DFT results

We ran RPBE//r²SCAN+rVV10 on the reaction 1/2 F2(g) → F(surface) on initially bare Si0.5Ge0.5(100), with buckled dimers (p(2×2)), after adsorbing 4.9 F per nm² (1.23 nm² cell) (remark: r2SCAN+rVV10 missed its lab check on metals; a rebuilt layer, which a real surface needn't reach; one random arrangement of the alloy) and found that its mean reaction energy (from zero up to this coverage) is -4.06 eV and its mean reaction energy (from 3.3 per nm² up to this coverage) is -3.84 eV.
When the reaction 1/2 F2(g) → F(surface) on initially bare Ge(100), with buckled dimers (p(2×2)), after adsorbing 15.6 F per nm² (1.28 nm² cell) is calculated with rev-vdW-DF2//r²SCAN+rVV10 (remark: r2SCAN+rVV10 missed its lab check on metals; a rebuilt layer, which a real surface needn't reach), the mean reaction energy (from zero up to this coverage) is -3.27 eV and the mean reaction energy (from 12.5 per nm² up to this coverage) is -3.08 eV.
We ran rev-vdW-DF2//r²SCAN+rVV10 on the reaction HF(g) → HF(surface, split or whole) on (10-10)-oriented wurtzite ZnO with 3.0 HF/nm² adsorbed on a previously adsorbate-free surface (1.34 nm² cell) (remark: not checked against measurements) and found that its mean reaction energy (from zero up to this coverage) is -1.55 eV and its mean reaction energy (from 1.5 per nm² up to this coverage) is -1.52 eV.
We ran RPBE//r²SCAN+rVV10 on the reaction 1/2 H2(g) → H(surface) on tungsten (110) surface, bare before adsorption, with 7.1 × 10¹⁴ H atoms/cm² adsorbed (0.85 nm² cell) (remark: r2SCAN+rVV10 missed its lab check) and found that its mean reaction energy (from zero up to this coverage) is -0.60 eV and its mean reaction energy (from 4.7 per nm² up to this coverage) is -0.59 eV.